* RbBaAs (P4/nmm): HSE06 hybrid DFT calculated min. direct gap 1.352 eV
* cubic Li$_4$Cl$_3$Br (Pm-3m), +2.4% equibiaxial strain in (001), other strain components zero: r2SCAN meta-GGA calculated min. direct gap 6.562 eV
* MgCd3Hg2Te6 (P3m1): HSE06 hybrid DFT calculated min. direct gap 0.837 eV
* InAlO3 (R3m), +1.5% uniaxial strain along [11-20], other dimensions held: HSE06 hybrid DFT calculated min. direct gap 4.023 eV
* rhombohedral KNbO3 (R3m), +4.5% uniaxial strain along [11-20], other dimensions held: DD-r2SCANH calculated min. direct gap 5.445 eV
* monoclinic SrPdO$_3$ (C2/m): PBEsol0 calculated min. direct gap 4.160 eV
* triclinic CuPbAsO$_4$ (P-1), +0.75% (001) biaxial strain: HSE06 hybrid DFT (remark: doubtful: a label or description may not fit the structure that was computed) calculated min. direct gap 3.406 eV
* wurtzite beryllium selenide, applied [1-100]–[11-20] shear of +1.5%: DFT (PBEsol) calculated min. direct gap 3.896 eV [lab value: unstrained BeSe (zincblende, F-43m): smallest direct gap = 5.5 eV (direct gap at zone centre)]